DFT results

Crystal  Space group  Method  Incompressibility [GPa]  experiment
CoPt2Cu  Pmmm  EAM (force field)  215  -
gallium antimonide  -  PET-OMat-S (machine-learned potential)  46  bulk modulus = 56.1 GPa (4-coordinated)
SiGe5C2  P-42m  DFT (PBE)  97  -
Ni3RuSi8  Pm-3m  PET-OMat-S (machine-learned potential)  156  -
In4Br3Cl  Cm  DFT (PBE)  11  -
Ga3Al3P2As4  Cm  DFT (PBE)  69  -
NaLiH4O2Cl2  Cmcm  DFT (PBE)  21  -
Mg4SiGe  P4/mmm  WC  58  -